Computed values

Task: estimate the PBEsol result for Co<sub>3</sub>RuCu<sub>2</sub>Al<sub>6</sub> in I4mm, No. 107 (remark: doubtful).
Answer: energy of mixing from Ru2CuAl3 and Co2CuAl3 in the P4/mmm structure 9.051 meV/atom